Simulation summary

H₃PO₄-induced splitting of GeH₂(OH)-SeGeH₃ (GeSe model cluster) at its Ge–Se bond under aqueous conditions (3 further explicit waters, etchant at 1 mol/L, direct path with no adduct) was studied in PBE0-D3(BJ)/SMD//B3LYP-D4 (remark: this method missed its lab check), where its G_rel of the reactant complex (RC) at 25 °C, with the infinitely separated reactants set to zero equals 7.6 kJ/mol and its relative free energy of the product complex (PC) at 25 °C, with the sum of the isolated reactants set to zero equals 43.4 kJ/mol. Within r2SCAN+rVV10, a C atom (in C10H14InO4; bonded to 3 H and C; one of 4 alike) of the adsorbed product of the step O-H* + In(acac)3 → O-In(acac)2* + Hacac on hydroxylated wurtzite ZnO(0001), with 5.6 bridging OH per nm² (coverage 0.92 per nm²) (remark: the slab has an unscreened polarization field; the product may have lower forms) is found to have a bond length d(C-H) of 1.09 angstrom, an interatomic distance between bonded C atoms of 1.51 angstrom and a z coordinate relative to the highest non-hydrogen atom of the slab without adsorbate of 3.8 angstrom.